crystal  symmetry  theory  calculated smallest direct band-gap energy E$_g$,dir [eV]  calculated E$_{gap}$ with SO coupling [eV]
Y3AsSe3  I4132  HSE  1.16  1.03